Simulation summary

At the HSE06@PBE level, a 2D sheet of tungsten ditelluride shows an ionization potential of 4.7 eV.